Computed values

Ti6Sn2O [#164], (0001) slab, t_film = 4.7 Å; SOGGA; computed band gap: 0.00 eV
CrMnAl2, (110)-oriented film, thickness of about 10 Å, with substitution of the outermost Al by In; DFT (PBEsol); computed band gap: 0.00 eV